First-principles data

Formula & Case & Theory & Remark & Result \\
\hline
an O vacancy with added H near the interface of amorphous HfO2 on amorphous SiO2 & 0.8 Å into the amorphous SiO2 from interface 1 & TASK & one site in one model; a metastable level in HSE06; includes a wider rearrangement of the stack; the same calculation in HSE06 missed its lab check & transition level above valence band of amorphous HfO2 (0/-1) 2.62 eV \\
an O vacancy near the interface of amorphous HfO2 on amorphous Al2O3 & 5.0 Å into the amorphous Al2O3 from interface 1 & HSE06 & one site in one model; a metastable level; includes a wider rearrangement of the stack; an unsure charge correction; this method missed its lab check & transition level above valence band of amorphous HfO2 (+1/0) 3.24 eV \\
interstitial oxygen near the interface between amorphous HfO$_2$ and the underlying amorphous In$_3$GaZn$_2$O$_8$ & 5.1 Å into the amorphous HfO2 from interface 1, bonded to 2 Hf + 1 O at charge 0, bonded to 3 Hf at charge -2 & HSE06 & one site in one model; a metastable level; includes a wider rearrangement of the stack; this method missed its lab check & transition level above valence band of amorphous HfO2 (-1/-2) 1.40 eV; transition level below conduction band of amorphous HfO2 (-1/-2) 4.15 eV \\
a Ga vacancy near the interface of HfO2 on GaAs(110) & 7.1 Å into the GaAs from interface 2, the lower (110) face of GaAs against HfO2, at a site bonded to 4 As & HSE06 & one site in one model; a metastable level; the defect moves or rebonds away from this site; this method missed its lab check & transition level above valence band of amorphous HfO2 (+1/0) 4.03 eV; transition level below conduction band of amorphous HfO2 (+1/0) 1.53 eV; transition level above valence band of GaAs (+1/-1) 0.45 eV; transition level above valence band of GaAs (0/-1) 0.07 eV; transition level below conduction band of GaAs (0/-1) 1.18 eV; transition level above valence band of amorphous HfO2 (0/-1) 3.27 eV \\